{"formula": "tetragonal Ba2SeCl3", "sg": "No. 139", "xc": "r2SCAN", "magnetic moment [μ_B/atom]": 0.00}
{"formula": "tetragonal EuPb", "sg": "No. 123", "xc": "r2SCAN+rVV10", "highest magnetic moment on any atom [Bohr magnetons]": 6.96, "saturation magnetic polarisation J_s [T]": 0.00, "absolute spin polarisation at the Fermi level [%]": 0.0, "energy gain of the FM state over the most stable alternative spin configuration [meV per magnetic atom]": -41}
{"formula": "monoclinic Eu2Ir2GaSn3", "sg": "No. 8", "xc": "LDA", "ΔE_f [eV atom⁻¹]": -0.66}
{"formula": "Heusler YPd2Bi", "case": "compare: mixture", "xc": "LDA", "volume V calculated within the local density approximation (LDA) [Å3/atom]": 19.36, "E_form calculated within the LDA [eV atom⁻¹]": -0.767}
{"formula": "hexagonal Ta2Be3Sb", "sg": "No. 194", "xc": "r2SCAN", "average volume per atom [Å3/atom]": 13.4}
{"formula": "rhombohedral Na2Fe11O17", "sg": "No. 166", "xc": "r2SCAN+U", "calculated density [g/cm³]": 4.34, "decomposition energy ΔE_d (compound minus competing phases) [meV/atom]": 28}
{"formula": "Mn3Al", "sg": "Pm-3m", "xc": "r2SCAN", "computed band gap E_g [eV]": 0.00}
{"formula": "orthorhombic Tl3PbInTe3", "sg": "No. 42", "xc": "HSE06", "computed smallest valence-to-conduction band separation at the same k-point [eV]": 0.06}
{"formula": "tetragonal Sc2CoAl4Si2", "sg": "No. 139", "xc": "r2SCAN", "calculated density [g/cm³]": 3.52, "decomposition energy ΔE_d (compound minus competing phases) [meV/atom]": -10, "cohesive energy (E_coh) [eV atom⁻¹]": 4.64, "electronic density of states at the Fermi level N(E_F) [per eV per atom]": 0.23}
{"formula": "tetragonal BaVHO2", "sg": "No. 123", "xc": "r2SCAN fit to orders, mean field", "T_N^MF (total-energy mapping) [K]": 611}
{"formula": "cubic SrPdSi", "sg": "No. 198", "xc": "PBE", "ΔE_f [eV atom⁻¹]": -0.76}
{"formula": "rhombohedral Ba6Cr5SiO16", "sg": "No. 155", "xc": "r2SCAN+U", "highest magnetic moment on any atom [Bohr magnetons]": 2.39, "saturation magnetic polarisation J_s [T]": 0.00, "energy gain of the FM state over the most stable alternative spin configuration [meV per magnetic atom]": -84}
{"formula": "rhombohedral TlCuO3", "sg": "No. 161", "xc": "r2SCAN", "calculated density [g/cm³]": 9.50, "cohesive energy (E_coh) [eV atom⁻¹]": 3.55}
{"formula": "tetragonal EuCoGa5", "sg": "No. 123", "xc": "r2SCAN", "average volume per atom [Å3/atom]": 17.4}
{"formula": "orthorhombic VO", "sg": "No. 38", "measured": "VO (Fm-3m): density = 5.758 g/cm³", "xc": "r2SCAN+U", "calculated density [g/cm³]": 5.53, "decomposition energy ΔE_d (compound minus competing phases) [meV/atom]": 33}
{"formula": "orthorhombic AlBO3", "sg": "No. 61", "xc": "r2SCAN", "computed band gap E_g [eV]": 7.30}